DFT results

* Al4P2S3 (P-6m2): r2SCAN+D3(BJ) (remark: doubtful: it includes the strain energy of another functional's geometry) heat of formation -0.61 eV per atom